[r2SCAN+rVV10] monoclinic C₁₂H₁₇NS₂ (P2₁): E(VB) − E(VB−1) = 0.08 eV
[r2SCAN + SOC] rhombohedral BaZr(BO₃)₂ (R-3c): spin splitting of the valence band = 0.00 meV, valence-band spin-splitting coefficient α = 0.00 eV Å, conduction band spin-splitting energy = 0.00 meV, k-linear conduction-band spin-splitting coefficient = 0.00 eV Å
[r2SCAN+rVV10] tetragonal La₄Sb₂O (I4/mmm) (remark: metallic, and in good metals electrons carry most of the heat): K/μ = 2.18, vl = 4.11 km s⁻¹, S-wave velocity VS = 2.19 km s⁻¹, vm = 2.45 km s⁻¹, θD = 238 K, minimum lattice thermal conductivity = 0.50 W m-1 K-1
[HSE06] orthorhombic GdCoH₃ (Cmcm): computed Eg^dir = 0.82 eV